Simulation summary

formula  space group  case  functional  remark  result
Ni4P2Ti  P42/mnm  -  DFT-HSE06  -  calculated E_g 0.00 eV
(0001) Al4Cu2Fe surface  R-3m  d_slab = 13.2 Å  DFT-r2SCAN  -  E_vac − E_F 4.43 eV
Hf3Ti3C2N4  P3m1  Mo substituting for Hf (site 2 of 3), 1 in 12  TM  doubtful: it includes the strain energy of another functional's geometry  energy of substitution 2.67 eV
(110) RhSc3 surface  Pnma  d_slab = 7.8 Å  DFT-HSE06  doubtful: it includes the strain energy of another functional's geometry  surface formation energy 1.43 J/m2
Sb3Y5  P63/mcm  As on the Sb site (As_Sb), 1-in-12 replacement  DFT-HSE06  doubtful: it includes the strain energy of another functional's geometry  energy of substitution -0.21 eV
Mg3SSe2  Cc  Te substituting for S, 1 in 6  DFT-PBEsol  -  calculated largest spacing between adjacent energy levels near the Fermi level 2.377 eV; calculated HOMO-LUMO energy gap ΔE_HL 2.377 eV
AlCuMg2  -  (0001) slab, slab thickness of about 13 Å, indexed in the ordered cell, Mg atoms nearest the surface replaced with Zn  vdW-DF3-opt2  -  E_vac − E_F 4.29 eV
VW  Cmmm  (100) surface, 10.7 Å film  DFT-PBEsol  -  E_vac − E_F 3.87 eV
Y2Se3  Fddd  (001) surface, 12.1 Å film  DFT-PBEsol  -  surface formation energy 0.52 J/m2
TiW2Mo4Al  R-3m  neutral Ti vacancy, 32-atom cell, from the pure elements  DFT-r2SCAN  -  formation enthalpy 4.04 eV
AgCu2S8Ti3  R-3m  -  DFT-HSE06  -  N(E) within ~0.4 eV of E_F 0.242 states/eV per atom
AlC2SnTi6  Fm-3m  -  DFT-HSE06  -  bulk modulus 170 GPa
IrRhW2  P4/mmm  -  SG4  -  calculated E_g 0.00 eV
Br2CoH4O2  C2/m  neutral Cu interstitial (Cu_i), 27-site supercell  DFT-PBEsol  -  net spin magnetic moment per cell 8 μ_B; maximum local spin moment 2.270 μ_B
Co3La2NiSi4  P-4m2  -  r2SCAN+rVV10  -  N(E) within ~0.4 eV of E_F 0.605 states/eV per atom; spin polarization ratio near the Fermi energy 16.51 %; maximum local spin moment 1.207 μ_B
(001) NiTa surface  P4/nmm  d_slab = 17.3 Å  DFT-r2SCAN  -  average nearest-neighbour interatomic distance 2.545 angstrom; film thickness (nucleus to nucleus) 15.31 angstrom; shortest interatomic distance 2.510 angstrom
molybdenite (MoS2)  P63/mmc  Na on the Mo site (Na_Mo), 1-in-18 replacement  B3LYP  doubtful: the step to a band edge, which was taken from another method's bands, may not hold here  calculated HOMO-LUMO energy gap ΔE_HL 0.000 eV
Sr2FeTaO6  Fm-3m  P substituting for O, 1 in 24  DFT-r2SCAN  not the ground state  maximum local spin moment 4.048 μ_B
Fe9Co2Pt  P4/mmm  neutral Co vacancy, 24-atom cell  DFT-r2SCAN  -  N(E) within ~0.4 eV of E_F 0.506 states/eV per atom; spin polarization ratio near the Fermi energy -48.34 %; net spin magnetic moment per cell 56.58 μ_B; maximum local spin moment 3.070 μ_B
(101) Al2Cu4Y surface  I4/mmm  d_slab = 11.9 Å  DFT-r2SCAN  -  N(E) within ~0.2 eV of E_F 0.317 states/eV per atom
(10-10) AsTe2 surface  P-3m1  d_slab = 14.3 Å  HISS  doubtful  N(E) within ~0.2 eV of E_F 0.430 states/eV per atom
(010) CoHfSi2Zr surface  C2/m  d_slab = 5.8 Å  DFT-HSE06  doubtful: it includes the strain energy of another functional's geometry  surface formation energy 2.66 J/m2
Pb5SSe2Te2  Immm  neutral Se-on-Pb antisite (next to 2 S and 4 Te), 30-atom cell, from the pure elements  DFT-r2SCAN  doubtful: a reported test of magnetic order or of stability may not show what is said of it  formation enthalpy 1.79 eV
Sr2CrN3  P-1  -  DFT-HSE06  -  calculated E_g 1.94 eV